Tb-Al compound Tb3Al (space group R-3m) by r2SCAN (remark: 4f moments left out; the magnetic order is undecided) → net magnetic moment μ 0.2 Bohr magnetons per atom
Cu4ZnS5 (copper zinc sulfide) (space group P3m1) by r2SCAN → net magnetic moment μ 0.0 Bohr magnetons per atom
Ag2CdSnO4 (silver cadmium tin oxide) (space group C2/m) by r2SCAN → net magnetic moment μ 0.0 Bohr magnetons per atom
B8AsP (space group R3m) by r2SCAN+rVV10 → net magnetic moment μ 0.0 Bohr magnetons per atom
Zn3Al5SiSb3Te4 (space group Pm) by r2SCAN+rVV10 → net magnetic moment μ 0.0 Bohr magnetons per atom
yttrium bismuthide (space group P-6m2) by r2SCAN → net magnetic moment μ 0.0 Bohr magnetons per atom
NaCaTi3NbV2Co6Sb8 (space group Pm) by r2SCAN → net magnetic moment μ 0.0 Bohr magnetons per atom
Bi2CdSe2S2 (space group R-3m) by r2SCAN+D4 → net magnetic moment μ 0.0 Bohr magnetons per atom
platinum(II) iodide (space group Cmce) by r2SCAN → net magnetic moment μ 0.0 Bohr magnetons per atom
ScZr4NbN6 (scandium zirconium niobium nitride) (space group C2/m) by PBEsol → net magnetic moment μ 0.0 Bohr magnetons per atom
LaSnS (space group P4/nmm) by r2SCAN+rVV10 → net magnetic moment μ 0.0 Bohr magnetons per atom
rock-salt LuTe (space group Fm-3m) by r2SCAN+rVV10 → net magnetic moment μ 0.0 Bohr magnetons per atom
bismuth monotelluride (space group Fm-3m) by r2SCAN+rVV10 → net magnetic moment μ 0.0 Bohr magnetons per atom
La5Pb2Ge2 (lanthanum lead germanide) (space group Cmce) by r2SCAN (remark: the magnetic order is undecided) → net magnetic moment μ 0.1 Bohr magnetons per atom
LiCuAl4 (space group I4/mmm) by r2SCAN → net magnetic moment μ 0.0 Bohr magnetons per atom
Sm3IrO7 (samarium iridium oxide) (space group P212121) by r2SCAN (remark: 4f moments left out) → net magnetic moment μ 0.0 Bohr magnetons per atom